| formula | system | theory | remark | activation barrier for the back reaction starting from separately adsorbed products [eV] | transition-state energy relative to the gas-phase reactant [eV] |
|---|---|---|---|---|---|
| the reaction N2O* → NO* + N* on Mo(110) precovered with 2.9 (CH3)3CN per nm² | 1.75 nm² cell | rev-vdW-DF2 | this method missed its lab check on clean surfaces' barriers | 2.62 | -2.38 |